Computed values

Calculations on a surface O atom (bonded to H and Zr, and to Hf of the adsorbate; donating an H bond to O; 0.9 Å above the adsorbate-free surface's top heavy atom) beside reacted Hf(NEt2)4 (turned into C16H41HfN4 (with H from the slab, on O)) on hydroxyl-covered monoclinic ZrO2(-111) with a bridging OH density of 4.5 × 10¹⁴ cm⁻² (coverage 0.56 per nm²) with r2SCAN+rVV10 (remark: other products may be lower) yield a bond length O-H of 0.97 Å, a bond length O-Zr of 2.18 Å, a bond length O-Hf (to the adsorbate) of 2.16 Å and a hydrogen-bond length from H to its acceptor (donated to O) of 1.91 Å.